GGA-PBEsol gives Ga3BP4 in P-43m an average electron effective mass of 0.28 m₀.